Simulation summary

| crystal | space group | system | method | remark | result |
|---|---|---|---|---|---|
| BaLa2ZnS5 | I4/mcm, tetragonal | antisite La on the Ba sublattice | DFT-HSE06 | - | transition level above valence band (+1/0) 2.32 eV; transition level below conduction band (+1/0) 0.02 eV |
| InNbO4 | P2/c | W on Nb's site | DD-RSH-CAM | - | transition level above valence band (-2/-3) 5.89 eV; transition level below conduction band (-2/-3) 0.06 eV |
| rhombohedral perovskite BiAlO3 | - | native Al interstitial | DFT-HSE06 | - | transition level above valence band (+3/+1) 3.49 eV; transition level below conduction band (+3/+1) 0.65 eV; transition level above valence band (+1/0) 3.52 eV; transition level below conduction band (+1/0) 0.61 eV |
| tribarium silicate (Ba3SiO5) | I4/mcm, tetragonal | N on the O site, at fractional coordinates (0.13, 0.63, 0.34), position 16l | DFT-HSE06 | - | transition level above valence band (0/-1) 1.46 eV; transition level below conduction band (0/-1) 3.55 eV |
| Sr3P4 | Fdd2, orthorhombic | P vacancy defect, site 16b, x/a = 0.09, y/b = 0.17, z/c = 0.99 | DD-RSH-CAM | further charges may be stable | transition level above valence band (+1/0) 1.55 eV; transition level below conduction band (+1/0) 0.05 eV |
| Cu2CdSnSe2S2 | C2 | F on S's site | r²SCAN with HSE06 band edges | - | transition level above valence band (+1/-1) 0.74 eV; transition level below conduction band (+1/-1) 0.11 eV |
| baddeleyite-type hafnium(IV) oxide | - | complex of Y on the Hf site and Nb on the Hf site | DFT-HSE06 | - | transition level above valence band (+1/0) 0.28 eV; transition level below conduction band (+1/0) 5.41 eV; transition level above valence band (0/-1) 4.02 eV; transition level below conduction band (0/-1) 1.67 eV; transition level above valence band (-1/-2) 4.76 eV; transition level below conduction band (-1/-2) 0.93 eV |
| Ga4SiO8 | C2/m, monoclinic | Mn on the Ga site, crystallographic site 4i, (x, y, z) = (0.46, 0, 0.28) | r²SCAN with HSE06 band edges | further charges may be stable | transition level above valence band (0/-1) 2.88 eV; transition level below conduction band (0/-1) 1.71 eV |
| wurtzite beryllium monoxide | - | complex of F on the O site and F on the O site | DFT-r2SCAN | F_O–F_O(-3) may not be converged; F_O–F_O(-4) may not be converged; the host may rearrange around F_O–F_O(-4) | transition level above valence band (-3/-4) 8.02 eV |
| Ba2Sn | Pnma, orthorhombic | K on the Ba site, 4c (0.02, 0.25, 0.18) | DFT-HSE06 | - | transition level above valence band (0/-1) 0.00 eV; transition level below conduction band (0/-1) 0.36 eV |
| Ge4Se3S | P-1, triclinic | Se vacancy defect, crystallographic site 2i, (x, y, z) = (0.3, 0.3, 0.35) | r²SCAN+rVV10 with HSE06 band edges | further charges may be stable | transition level above valence band (+2/0) 0.46 eV; transition level below conduction band (+2/0) 0.99 eV; transition level above valence band (0/-1) 0.81 eV; transition level below conduction band (0/-1) 0.64 eV; transition level above valence band (-1/-2) 0.90 eV; transition level below conduction band (-1/-2) 0.56 eV |
| GeAsSe | C2/m, monoclinic | Br on the Se site | r²SCAN+rVV10 with HSE06 band edges | further charges may be stable | transition level above valence band (+1/-1) 0.68 eV; transition level below conduction band (+1/-1) 0.41 eV |